DFT results

In4PAs2Sb (Amm2), +2.25% shear strain between [001] and [100] | GGA-PBEsol | total energy per atom referenced to zero strain: 1.474 meV/atom | shearing stress (τ): 0.727 GPa
Cd₃S₂Se (No. 156), under biaxial strain of -1% in the (0001) plane | Stillinger-Weber (force field) | total energy per atom referenced to zero strain: 2.114 meV/atom | mean biaxial stress (tension positive): -1.334 GPa